Calculations on tetragonal P42/nmc ZrO$_{2}$ with Ce substituting 6.25% of the cations (polar-phase (001) in-plane lattice, ε$_{∥}$ = -2%, this phase in its lowest-energy epitaxial orientation, single quasirandom Zr$_{30}$Ce$_{2}$O$_{64}$ supercell) with r2SCAN+rVV10 (remark: not checked against measurements) yield an average high-frequency dielectric constant ε$_{∞}$ of 5.25.
Calculations on the polar Pca2₁ phase of ZrO$_{2}$ with 6.25 cat.% Mg and compensating vacancies on 3.12% of O sites ((111) film, in-plane biaxial strain 0%, a single quasi-random Zr$_{30}$Mg$_{2}$O$_{62}$ configuration) with DFT-PBEsol (remark: not checked against measurements) yield an average high-frequency dielectric constant ε$_{∞}$ of 5.32.
Calculations on tetragonal P42/nmc ZrO$_{2}$ with Ti substituting 6.25% of the cations (polar-phase (001) in-plane lattice, ε$_{∥}$ = -1%, this phase in its lowest-energy epitaxial orientation, single quasirandom Zr$_{30}$Ti$_{2}$O$_{64}$ supercell) with DFT-PBEsol (remark: not checked against measurements) yield an average high-frequency dielectric constant ε$_{∞}$ of 5.65.
With DFT-r2SCAN, we obtain for monoclinic (P21/c) HfO2 with Gd on 3.12% of the cation sites, Sc on 3.12% of the cation sites and compensating vacancies on 1.56% of the O sites (stress-free, one quasi-random Hf30GdScO63 cell) (remark: not checked against measurements) an average high-frequency dielectric constant ε$_{∞}$ of 4.51.